DFT results

Compound, Space group, Theory, Remark, Result
K2MgSnSe4, I-42m, r2SCAN+rVV10, -, volume 27.5 Å^3/atom
KCo2In9, P6/mmm, r2SCAN meta-GGA, -, magnitude of e²qQ/h at the Co site 5.57 MHz; position of the highest-frequency peak in the cobalt NQR spectrum 1.19 MHz
tetragonal CsAmCl₃, #127, r2SCAN+rVV10, -, shortest Am–Cl bond length 2.82 Å; shortest Cs–Cl bond length 3.51 Å
hexagonal Hf₄TlInC₂, #187, r2SCAN meta-GGA, -, centroid of the occupied In 5s PDOS (EF = 0) -5.42 eV; In 5p electron count per atom (filled states) 2.2; centroid of the occupied In 5p PDOS (EF = 0) -2.54 eV; C 2p electron count per atom (filled states) 3.3; centroid of the occupied C 2p PDOS (EF = 0) -3.68 eV
triclinic Ba₃Bi₂F₁₂, #1, r2SCAN shifted to the HSE06 gap, -, long-wavelength index of refraction 1.63; electronic part of the relative permittivity (εel) 2.65; real refractive index (589 nm) 1.65; Δn (long-wavelength limit) 0.025; double refraction for 589 nm light 0.027; Abbe value 54
monoclinic Li₃NpV₂S₆, #12, r2SCAN meta-GGA, -, Np 6d electron count per atom (filled states) 2.4; Np 5f electron count per atom (filled states) 4.0; occupied Np 5f band centre relative to the VBM -0.86 eV; V 3d electron count per atom (filled states) 3.6; occupied V 3d band centre relative to the VBM -1.46 eV; S 3p electron count per atom (filled states) 4.8
Ti6MnP2, P-62m, r2SCAN meta-GGA, -, average Bader volume of Ti 11.6 Å^3; average Bader volume of Mn 21.3 Å^3; average Bader volume of P 21.9 Å^3
tetragonal KNdTe₄, #125, r2SCAN+rVV10, -, shear modulus μ 19.1 GPa; Young modulus 47.2 GPa; Poisson's ratio σ 0.24; ρ 5.54 g/cm^3; B 27.3 GPa; universal anisotropy factor AU 1.3
orthorhombic Ca₃Ag₄Au₄, #71, r2SCAN meta-GGA, -, ratio of absorption cross-section to particle volume for a small sphere suspended in water at wavelengths of 400 to 700 nm 34 μm²/μm³; ratio of absorption cross-section to particle volume for a small sphere suspended in water at wavelengths of 700 to 1350 nm 4.8 μm²/μm³
cubic Li₂YIn, #225, r2SCAN meta-GGA, -, Y 4d electron count per atom (filled states) 2.2; centroid of the occupied Y 4d PDOS (EF = 0) -1.40 eV; In 5s electron count per atom (filled states) 1.2; centroid of the occupied In 5s PDOS (EF = 0) -5.66 eV; In 5p electron count per atom (filled states) 3.1; centroid of the occupied In 5p PDOS (EF = 0) -1.53 eV
triclinic Co₃TeO₈, #1, r2SCAN+U, -, effective density of states at the valence band edge at 300 K 5.1e+20 cm⁻³; VB1–VB2 splitting in the spin channel of the VBM 0.27 eV; absolute energy difference between the majority- and minority-spin VBMs 0.37 eV
orthorhombic VRh₂Ir, #40, r2SCAN meta-GGA, -, real dielectric function ε1(633 nm) 7.4; imaginary permittivity ε″ at 633 nm 64
Na2BeSiO4, P21/c, r2SCAN meta-GGA, -, Si 3p electron count per atom (filled states) 0.9; occupied Si 3p band centre relative to the VBM -3.67 eV; O 2p electron count per atom (filled states) 5.2; occupied O 2p band centre relative to the VBM -2.12 eV
hexagonal MgAg₂Ga₆, #191, r2SCAN meta-GGA, -, free-carrier plasma energy without interband screening 8.99 eV; minimum unscreened plasma energy over polarizations 8.76 eV; lowest plasmon energy ħω_pl 12.82 eV; −Re(ε)/Im(ε) at a wavelength of 633 nm 2.3; solar energy absorption of an opaque layer 13 %; VLT (10 nm film) 15 %
trigonal CsFeMo₂O₈, #164, r2SCAN+U, -, average net Bader charge per Cs atom 0.91 e; average net Bader charge per Fe atom 2.07 e; average net Bader charge per Mo atom 2.77 e; average net Bader charge per O atom -1.06 e
Sr4SiP4, P-43n, r2SCAN+rVV10, -, formation energy -1.23 eV atom⁻¹
monoclinic NaZnHf₂F₁₁, #12, r2SCAN meta-GGA, -, shortest Hf–F bond length 1.95 Å; shortest Zn–F bond length 2.02 Å; shortest Na–F bond length 2.19 Å
cubic Ni₆AuZnN₂, #225, r2SCAN meta-GGA, -, density of states at the Fermi level with spin-orbit coupling 0.84 per eV per atom
rhombohedral Tl₃Sm₃HfS₈, #166, r2SCAN+rVV10, -, energy separation ΔE to the next valence band 0.56 eV
triclinic Sr₂MgZn₂Sn₂(PO₄)₄, #1, r2SCAN meta-GGA, -, volume 14.8 Å^3/atom
monoclinic Sc₄C₇, #14, r2SCAN meta-GGA, -, interband imaginary permittivity ε″ at 3 eV 9.4; interband imaginary permittivity ε″ at 5 eV 7.2
orthorhombic Na₂HoWO₄(PO₄), #73, HSE06 hybrid DFT, 4f levels left out, calculated VBM–CBM gap 6.47 eV
tetragonal In₂GeS, #122, r2SCAN+rVV10, -, In 5s electron count per atom (filled states) 1.1; occupied In 5s band centre relative to the VBM -5.40 eV; In 5p electron count per atom (filled states) 1.6; Ge 4s electron count per atom (filled states) 1.3; occupied Ge 4s band centre relative to the VBM -8.04 eV; Ge 4p electron count per atom (filled states) 3.1
Ta2Rh5Ga, Pbam, r2SCAN meta-GGA, -, reflectance (λ = 450 nm) 55 %; reflectance (λ = 550 nm) 55 %; reflectance (λ = 633 nm) 54 %; reflectance (λ = 650 nm) 54 %